Calculated properties

With rMS-RPBEl, we obtain for SbGa4NAs4 (R3m) (remark: doubtful: it includes the strain energy of another functional's geometry) an E_form of -0.10 eV atom⁻¹.
Calculations on Au2In5 (#12) with r2SCAN (remark: doubtful: it includes the strain energy of another functional's geometry) yield an E_form of -0.12 eV atom⁻¹.
Calculations on SrRu2O6 (#193) with PBEsol yield an E_form of -1.55 eV atom⁻¹.
Calculations on Cs2NiF5 (P4/mmm) with r2SCAN yield an E_form of -2.61 eV atom⁻¹.
Calculations on NaSrGeNbO6 (#216) with r2SCAN yield an E_form of -2.66 eV atom⁻¹.
As measured, CuS (P63/mmc) has a formation enthalpy of -53.1 kJ/mol, or -0.275 eV/atom (298 K). With rSCAN, we obtain for CuS (#216) (remark: doubtful: it includes the strain energy of another functional's geometry) an E_form of -0.28 eV atom⁻¹.
Calculations on CoCuBi (#216) with LDA (remark: doubtful) yield an E_form of 0.59 eV atom⁻¹.
Calculations on Sn2GeCdSe4 (Pm) with r²SCAN+rVV10 yield an E_form of -0.43 eV atom⁻¹.
Calculations on Ta4RuCo7 (#10) with r2SCAN (remark: doubtful: it includes the strain energy of another functional's geometry) yield an E_form of -0.10 eV atom⁻¹.
Calculations on Rb2Sn2AsBi (#156) with PBEsol+D3(BJ) yield an E_form of -0.32 eV atom⁻¹.
Calculations on HfCoC2 (#129) with HSE06 (remark: doubtful: it includes the strain energy of another functional's geometry) yield an E_form of -0.23 eV atom⁻¹.
Calculations on V6C3P (#146) with PBEsol yield an E_form of -0.50 eV atom⁻¹.